First-principles data

TbBiO2Cl2 (P4/nmm, no. 129) was studied in r2SCAN+rVV10 (remark: 4f moments left out), where its total magnetic moment per atom equals 0.00 μB/atom. Within PBEsol, MoCr7 (R-3m, no. 166) is found to have a total magnetic moment per atom of 0.00 μB/atom. Within B3LYP, BiCd15Se16 (Im-3m, no. 229) is found to have a total magnetic moment per atom of 0.00 μB/atom. Within r²SCAN, Ti6Ni7Ga16 (Fm-3m, no. 225) is found to have a total magnetic moment per atom of 0.00 μB/atom. PbY2Te4 (P2/m) was studied in r2SCAN+rVV10, where its total magnetic moment per atom equals 0.00 μB/atom. Sr3Ga2As4 (C2/c, no. 15) was studied in LDA, where its total magnetic moment per atom equals 0.00 μB/atom. Co3GaSnS2 (R-3m) was studied in r2SCAN+rVV10, where its total magnetic moment per atom equals 0.00 μB/atom. Within r2SCAN+D4, Sb3S2 (C2/m, no. 12) is found to have a total magnetic moment per atom of 0.00 μB/atom. Within r2SCAN+U, Ca4Ti4O11 (P1, no. 1) is found to have a total magnetic moment per atom of 0.00 μB/atom. Zn15Hf16RuO48 (P1, no. 1) was studied in r²SCAN, where its total magnetic moment per atom equals 0.00 μB/atom. RhB26N27 (Cm) was studied in r2SCAN+rVV10, where its total magnetic moment per atom equals 0.00 μB/atom. Within r2SCAN+rVV10, Bi2SbTe3 (P-3m1, no. 164) is found to have a total magnetic moment per atom of 0.00 μB/atom. Within r2SCAN+rVV10, La5AuTe4 (I4/m, no. 87) is found to have a total magnetic moment per atom of 0.00 μB/atom. TmAgSn (P63mc) was studied in r2SCAN+rVV10 (remark: 4f moments left out), where its total magnetic moment per atom equals 0.00 μB/atom. Lu2GeTe (R-3m, no. 166) was studied in r2SCAN+rVV10, where its total magnetic moment per atom equals 0.00 μB/atom. Within r2SCAN+rVV10, BaRhAs2 (Cmcm, no. 63) is found to have a total magnetic moment per atom of 0.00 μB/atom.